At the PBEsol level, Au substituting for Al in chalcopyrite CuAlS2 (I-42d) (1 in 8) (remark: doubtful: the moment doesn't fit the electron count, so bands are partly filled on this k-mesh) shows a net spin magnetization integrated over the cell of 0.554 Bohr magnetons and a maximum spin magnetic moment on a single atom of 0.048 Bohr magnetons.

According to LDA, Ga₁₀Al₆PSe₁₃S₂ (P3m1) (widely separated impurity pair) (remark: doubtful) has a net spin magnetization integrated over the cell of 0.094 Bohr magnetons.